Computed values

Task: estimate the DFT (r2SCAN) result for Ca on Y's site next to Si on Y's site in cubic Y2O3 (space group Ia-3) (charge 0, C1 symmetry, local vibrational mode: the 2nd highest of 4, mainly a stretch of O-Si) (remark: its lab check passed, but had no case like this).
Answer: change in harmonic wavenumber when the defect's silicon-28 atom is replaced by silicon-30 -8.5 cm⁻¹ and Δω_harm (¹⁶O → ¹⁸O at an O site 1.69 Å from the defect Si) -20.9 cm⁻¹